First-principles data

According to HSE06+D3, Se on the O site (SeO) in hexagonal mercury oxide (site fraction 1/12) (remark: doubtful: two programs disagree under rev-vdW-DF2) has a lattice constant a of 3.757 Å and a lattice constant c of 8.987 Å. According to DFT-r2SCAN, Bi on the In site (BiIn) in wurtzite indium(III) arsenide (P63mc, No. 186) (site fraction 1/18) has a lattice constant a of 4.336 Å, a lattice constant c of 7.119 Å, a mean distance from the doped site to its 4 nearest neighbours of 2.839 Å and a change in volume per atom of 1.782 %.